First-principles data

| formula | method | ΔE vs. initial structure [eV] |
|---|---|---|
| Si: the Si(001) surface with 1 C, 2 F and 1 H added, and 1 Si removed, structure 3ff4a4 | PBEsol | -6.60 |
| HfO2: polar orthorhombic HfO2 with 1 N and 3 H added, and 1 O removed, in charge state −1, structure fcb5ae | PBEsol | -0.90 |
| SiO2: α-quartz with 2 N, 1 P and 1 H added, and 1 O and 1 Si removed, in charge state +1, structure fa58e4 | PBEsol | -1.69 |
| GaN: GaN with 1 C, 1 Si and 2 H added, and 1 Ga removed, in charge state +2, structure f59906 | r²SCAN | -4.56 |
| Ge: germanium with 1 As added and 2 Ge removed, in charge state +1, structure 8ff87d | PBEsol | -0.39 |
| Al2O3: α-Al2O3 with 1 C and 1 N added, and 1 Al and 2 O removed, structure 06fa72 | PBEsol | -1.02 |
| InP: InP with 1 Si and 2 H added, and 2 In removed, structure 3bca13 | r²SCAN | -0.30 |
| MoS2: monolayer MoS2 with 4 O added, structure 4bdffb | PBEsol | -0.64 |